## α-Al2O3 (0001), clean surface, ligand transfer O* + Hacnac → O-H* + acnac* (acnac = 4-iminopent-2-en-2-olate), which hands acnac to a top Al atom (originally bonded to 3 O), 1.37 nm² slab cell
r²SCAN+rVV10 results
O-Al distance of the newly formed bond in the product: 1.80 Å
H-O distance of the newly formed bond in the product: 0.97 Å